Computed values

La$_4$Te$_3$S (R-3m); v2-sregTM; density of states within about 0.4 eV of the Fermi level 0.625 states/eV per atom
Sc5Ir3 (P63/mcm), neutral Sc vacancy (8-fold site), 32-atom cell; TM; density of states within about 0.4 eV of the Fermi level 0.727 states/eV per atom
PdAsO$_4$ (I4$_1$md); GGA-PBEsol; density of states within about 0.4 eV of the Fermi level 0.328 states/eV per atom
InTi$_2$S (R3m), Se dopant on a S site, 1 in 7; HSEsol; density of states within about 0.4 eV of the Fermi level 0.515 states/eV per atom
Hf3ZrN4 (P-6m2), S substituting for N (next to 6 Hf), 1 in 16; v2-sregTM; density of states within about 0.4 eV of the Fermi level 0.264 states/eV per atom
RhPd3Ge4 (Pm), neutral Pd interstitial, 32-atom cell; OFR2; density of states within about 0.4 eV of the Fermi level 0.278 states/eV per atom
AgRhCa$_6$Sr$_2$ (Fm-3m), Ba dopant on a Sr site, 1 in 8; BLYP; density of states within about 0.4 eV of the Fermi level 0.672 states/eV per atom
NbZr$_3$HfN$_5$ (Cm), C dopant on a N site (site 5 of 5), 1 in 15; HISS; density of states within about 0.4 eV of the Fermi level 0.260 states/eV per atom
γ-Ti$_3$O$_5$ (C2/c), Ge dopant on an O site (site 1 of 3), 1 in 20; HSE (remark: doubtful: the average over energy may be far from the value at the Fermi level itself, and can even change the other way); density of states within about 0.4 eV of the Fermi level 0.055 states/eV per atom
Au$_3$BaSi (R3), neutral Si vacancy, 35-atom cell; HISS; density of states within about 0.4 eV of the Fermi level 0.252 states/eV per atom
AlCo$_3$Sc$_2$ (R-3m), Cd dopant on an Al site, 1 in 4; HISS (remark: doubtful: the cells may be in different spin or electronic states, so their differences needn't come from the stated change); density of states within about 0.4 eV of the Fermi level 0.441 states/eV per atom
PdTa$_2$S$_6$ (C2/m), Cl dopant on a S site (site 2 of 3), 1 in 18; rVV10; density of states within about 0.4 eV of the Fermi level 0.184 states/eV per atom
ZrPd5Ag2 (I4/mmm), neutral H interstitial, 32-atom cell; HSE12s; density of states within about 0.4 eV of the Fermi level 0.289 states/eV per atom
NbTi$_4$N$_4$ (I4/m), neutral antisite Ti on the Nb sublattice, 36-atom cell; r2SCAN+SOC; density of states within about 0.4 eV of the Fermi level 0.447 states/eV per atom
Nb$_2$TaCN$_2$ (P-6m2), W dopant on a Nb site (next to 3 C and 3 N), 1 in 16; GGA-PBEsol; density of states within about 0.4 eV of the Fermi level 0.319 states/eV per atom
AlWTa$_2$ (P4/mmm), Ge dopant on an Al site, 1 in 8; r²SCAN; density of states within about 0.4 eV of the Fermi level 0.526 states/eV per atom